Simulation summary

With hybrid DFT (HSE06), we obtain for Tl at the Si position (site 3 of 3) in orthorhombic barium silicide (Pnma, no. 62) (1 of 16 replaced) a lattice constant a of 9.078 Å, a lattice constant b of 6.795 Å, a lattice constant c of 11.59 Å, a mean distance from the doped site to its 3 nearest neighbours of 2.818 Å and a change in volume per atom of 2.001 %. Calculations on the (100) surface of K2CaSn2S4 (C2/m) (13.0 Å film) with r2SCAN+D3(BJ) yield a surface energy of 0.4 J/m². Calculations on neutral interstitial Pt in La3Pt4Ge4 (Immm, no. 71) (supercell of 33 atoms) with hybrid DFT (HSE06) yield a density of states within about 0.4 eV of the Fermi level of 0.440 states/eV per atom. With DFT (PBEsol), we obtain for HfAgZn (I4mm, no. 107) a density of states within about 0.4 eV of the Fermi level of 0.739 states/eV per atom. Calculations on neutral interstitial Li in anhydrous lithium hydroxide (LiOH) (P4/nmm, no. 129) (48-atom host supercell, chemical potentials taken from the elemental phases) with rVV10 yield a formation energy of 0.5 eV. With hybrid DFT (HSE06), we obtain for RaSr3S4 (Cmmm) a calculated widest gap near the Fermi level of 3.325 eV and a calculated gap between filled and empty levels of 3.325 eV. Calculations on the (010) surface of Zr3Ir2NiZnAl2 (Amm2) (6.1 Å film) with DFT (r2SCAN) yield a density of states within about 0.2 eV of the Fermi level of 0.692 states/eV per atom. Calculations on a neutral W antisite on the Mo site (next to 2 Mo, 4 Ta and 2 W) in TaWMo2 (Imm2, no. 44) (supercell of 36 atoms) with hybrid DFT (HSE06) yield a density of states within about 0.4 eV of the Fermi level of 0.357 states/eV per atom. Calculations on the (100) surface plane of ZrNi2Al5 (I4/mmm, no. 139) (film thickness 4.0 Å) with DFT (r2SCAN) yield a mean distance to the nearest neighbour of 2.463 Å, a distance between the film's outermost nuclei of 2.177 Å and a shortest distance between two atoms of 2.351 Å. With hybrid DFT (HSE06), we obtain for ZrPtSi (P6_3mc, no. 186) a density of states within about 0.2 eV of the Fermi level of 0.184 states/eV per atom. Calculations on I at the S position (site 2 of 3) in orthorhombic CZSiS (1 of 16 replaced) with BEEF-vdW yield a net spin moment of the cell of 0.999 μB and a largest spin moment on one atom of 0.226 μB. Calculations on La4Ni3Pt3Mn2Si8 (C2) with N12 yield a calculated band gap of 0.0 eV.